Simulation summary

We ran HSE06+D3 on N$_{3}$Cl (Cmc2$_{1}$) (pressurized to 4 GPa) and found that its lowest optical-branch frequency at the BZ center (negative for an imaginary mode) is 84.61 1/cm.

We ran DFT-r2SCAN on Li$_{2}$Tl$_{2}$STe$_{3}$ (C2) ((001)-plane biaxial strain: +1%) and found that its lowest optical-branch frequency at the BZ center (negative for an imaginary mode) is 39.80 1/cm.

We ran DFT-HSE06 on Pt$_{5}$Ge (C2/m) and found that its lowest optical-branch frequency at the BZ center (negative for an imaginary mode) is 32.97 1/cm.

When KLaGe$_{2}$O$_{6}$ (Imm2) is calculated with BEEF-vdW, the lowest optical-branch frequency at the BZ center (negative for an imaginary mode) is 38.84 1/cm.

When Pb$_{3}$Zn$_{2}$Se$_{5}$ (R3m) ((0001)-plane biaxial strain: +1%) is calculated with rVV10, the lowest optical-branch frequency at the BZ center (negative for an imaginary mode) is 18.52 1/cm.

When RbHS (Cmcm) (pressurized to 4.5 GPa) is calculated with DFT-r2SCAN, the lowest optical-branch frequency at the BZ center (negative for an imaginary mode) is 52.50 1/cm, the average high-frequency dielectric constant is 3.199 and the polarization-averaged long-wavelength refractive index is 1.789.

We ran DFT-r2SCAN on LiInCu$_{4}$ (F$\bar{4}$3m) and found that its lowest optical-branch frequency at the BZ center (negative for an imaginary mode) is 90.33 1/cm.

When MgBe$_{2}$Sb$_{2}$ (P$\bar{3}$m1) is calculated with PET-OMat-S (machine-learned potential), the lowest optical-branch frequency at the BZ center (negative for an imaginary mode) is 40.42 1/cm.

When Ni$_{2}$PdS$_{4}$ (Cmmm) (pressurized to 12 GPa) is calculated with PET-MAD-S 1.6 (machine-learned potential), the lowest optical-branch frequency at the BZ center (negative for an imaginary mode) is 102.6 1/cm.

When BeZn$_{2}$Te$_{3}$ (P3m1) (pressurized to 2 GPa) is calculated with DFT-PBEsol, the lowest optical-branch frequency at the BZ center (negative for an imaginary mode) is 34.00 1/cm.

When GaAl$_{2}$PSb$_{2}$ (P3m1) is calculated with DFT-r2SCAN, the lowest optical-branch frequency at the BZ center (negative for an imaginary mode) is 49.40 1/cm, the orientation-averaged phonon thermal conductivity at room temperature is 21.38 W/(m K), the in-plane (⊥ c) lattice thermal conductivity at room temperature is 21.48 W/(m K), the c-axis phonon thermal conductivity κ$_{ph}$ at room temperature is 21.20 W/(m K) and the isotropic average of the lattice thermal conductivity tensor at room temperature in the absence of isotopic disorder is 21.81 W/(m K).

When Hg$_{3}$ZnTe$_{4}$ (I$\bar{4}$2m) is calculated with DFT (LDA), the lowest optical-branch frequency at the BZ center (negative for an imaginary mode) is 23.67 1/cm.

We ran PET-OMat-S (machine-learned potential) on CaSn$_{2}$Sb (P4/mmm) ((001)-plane biaxial strain: -4.5%) and found that its lowest optical-branch frequency at the BZ center (negative for an imaginary mode) is 25.70 1/cm.

We ran SOGGA on Ti$_{2}$N (R$\bar{3}$m) and found that its lowest optical-branch frequency at the BZ center (negative for an imaginary mode) is 237.5 1/cm.

When LuZr$_{3}$Al$_{8}$ (P3m1) is calculated with PET-OMat-S (machine-learned potential), the lowest optical-branch frequency at the BZ center (negative for an imaginary mode) is 104.7 1/cm.

When BaSrCdSb2 (Cmc21) is calculated with MACE-MPA-0 (machine-learned potential), the lowest optical-branch frequency at the BZ center (negative for an imaginary mode) is 45.36 1/cm.